Calculated properties

Q: What does LAK on r2SCAN geometries give for an In atom (bonded to 5 O at 2.10 to 2.18 Å) in a-InGaZnO (In:Ga:Zn = 4:1:1) (undefected host, quenched structure no. 5) (remark: such values missed their lab check, which had only other elements; a learned potential made the glass)?
A: The nuclear quadrupole interaction constant C_Q(¹¹⁵In) is -162 MHz.

Q: What does r²SCAN give for an In atom (bonded to 6 O; 3.55 Å from the defect) at an O vacancy (charge +2; the missing O was bonded to 2 In and 1 Ga; nearest metals Ga at 2.2 Å, In at 2.5 Å, Ga at 2.5 Å, In at 2.9 Å and In at 3.5 Å) in amorphous oxide of In and Ga in the atomic ratio 1:2 (remark: such values missed their lab check, which had only other elements; a learned potential made the glass)?
A: The nuclear quadrupole interaction constant C_Q(¹¹⁵In) is 172 MHz and the asymmetry parameter of the nuclear quadrupole interaction is 0.56.

Task: estimate the r2SCAN with semicore states result for an In atom (bonded to 6 O at 2.07 to 2.35 Å) in a-InGaZnO (In:Ga:Zn = 3:2:1) (undefected host, quenched structure no. 4) (remark: such values missed their lab check, which had only other elements; a learned potential made the glass).
Answer: nuclear quadrupole interaction constant C_Q(¹¹⁵In) 227 MHz

Q: What does HSE06 on r2SCAN geometries give for an In atom (bonded to 5 O; 3.44 Å from the defect) at interstitial H (charge -1; as a hydroxyl; nearest metals Ga at 2.4 Å, In at 2.7 Å, In at 2.8 Å, Ga at 3.0 Å and Ga at 3.1 Å) in amorphous oxide of In and Ga in the atomic ratio 1:1 (remark: such values missed their lab check, which had only other elements; a learned potential made the glass; it may ionize in a larger cell; metals trap two of the electrons, and in HSE06 such forms are almost never as stable as charge +1)?
A: The nuclear quadrupole interaction constant C_Q(¹¹⁵In) is 178 MHz.

Task: estimate the r2SCAN with semicore states result for an In atom (bonded to 5 O at 2.06 to 2.23 Å) in amorphous In2O3 (defect-free, quenched sample 5) (remark: such values missed their lab check, which had only other elements; a learned potential made the glass).
Answer: nuclear quadrupole interaction constant C_Q(¹¹⁵In) -277 MHz

Task: estimate the LAK on r2SCAN geometries result for an In atom (bonded to 5 O; to 6 O without the defect; 3.93 Å from the defect) at an O vacancy holding one H (charge -1; as H on metal; the missing O was bonded to 3 In and 1 Ga; nearest metals Ga at 1.6 Å, In at 1.8 Å, In at 2.3 Å, In at 2.7 Å and In at 3.4 Å) in amorphous In-Ga-Zn oxide (In:Ga:Zn = 3:1:1) (remark: such values missed their lab check, which had only other elements; a learned potential made the glass; metals trap two of the electrons, and in HSE06 such forms are almost never as stable as charge +1).
Answer: nuclear quadrupole interaction constant C_Q(¹¹⁵In) 214 MHz

Task: estimate the HSE06 on r2SCAN geometries result for an In atom (with a share of the trapped electrons; neighbours O at 2.14, 2.19, 2.30, 2.31 and 2.33 Å; nearest metal Ga at 2.73 Å; 1.95 Å from the defect) at an O vacancy holding one H (charge -1; as H on metal; the missing O was bonded to 2 In and 1 Ga; nearest metals Ga at 1.6 Å, In at 1.9 Å, In at 2.4 Å, In at 3.1 Å and Ga at 3.1 Å) in amorphous oxide of In and Ga in the atomic ratio 2:1 (remark: such values missed their lab check, which had only other elements; a learned potential made the glass; metals trap two of the electrons, and in HSE06 such forms are almost never as stable as charge +1).
Answer: nuclear quadrupole interaction constant C_Q(¹¹⁵In) 269 MHz and asymmetry parameter of the nuclear quadrupole interaction 0.29

Task: estimate the r²SCAN result for an In atom (bonded to 6 O; 3.53 Å from the defect) at an O vacancy holding two H (charge 0; as two H on metals; the missing O was bonded to 2 Ga and 1 Zn; nearest metals Ga at 1.6 Å, Ga at 2.1 Å, Zn at 2.1 Å, Ga at 3.2 Å and In at 3.5 Å) in amorphous In-Ga-Zn oxide (In:Ga:Zn = 10:1:1) (remark: such values missed their lab check, which had only other elements; a learned potential made the glass; includes a lasting rearrangement of the glass; the sign means little, as η is near 1).
Answer: nuclear quadrupole interaction constant C_Q(¹¹⁵In) 222 MHz and asymmetry parameter of the nuclear quadrupole interaction 0.94